Simulation summary

Q: What does transition-state theory on optB88-vdW//r2SCAN+rVV10 (no better than guessing on published processes) give for the initial uptake of tetrakis(dimethylamido)hafnium after the inhibitor pyridine (100 Pa; a layer with a one-molecule gap in each cell wherever it stays) on bare Mo(110) vs. a-HfO2 (6.7 OH/nm²) (precursor at 10 Pa) (remark: r2SCAN+rVV10 missed its lab check on sticking probabilities; first steps on ideal surfaces, not a film's selectivity; one patch of a glass that a learned potential made; this approach missed its lab check on selectivity; uptake on Mo(110) may be too high)?
A: The orders of magnitude by which uptake on Mo(110) is faster than on HfO2 at 150 °C is -10.4, the orders of magnitude by which uptake on Mo(110) is faster than on HfO2 at 250 °C is -10.4 and the orders of magnitude by which uptake on Mo(110) is faster than on HfO2 at 350 °C is -10.3.